compound & case & theory & remark & result \\
\hline
Si vacancy on Ni/Si-terminated δ-Ni2Si(101) & bulk-truncated surface, most stable termination & DFT (PBEsol) & not checked against measurements & effective formation energy E$_{f}$,eff at T = 300 °C, referenced to the stoichiometric bulk 0.87 eV \\
formation of the GaH$_{2}$⁺/F⁻ ion pair in electron collisions with free GaH$_{2}$F molecules & - & CCSD(T)//ωB97X-D3(BJ) & not checked against measurements & thermochemical threshold at 0 K 9.40 eV \\
surface reaction CH$_{3}$C* → CH$_{2}$C* + H* on the Si-terminated MnP-type RhSi(011) surface (axes b < a < c) & - & rev-vdW-DF2 & this method missed its lab check & reaction barrier measured from the adsorbed reactant 0.58 eV \\
the aqueous equilibrium [TiO(H3PO4)(H2O)4]²⁺ ⇌ [TiO(H2PO4)(H2O)4]⁺ + H⁺ & ligand, in any protonation state: phosphate & ωB97M-V/C-PCM//B3LYP-D4 with no outer waters and a literature proton hydration energy & the same calculation in ωB97M-V/SMD missed its lab check & acidity constant pK_a at 25 °C -10.6 \\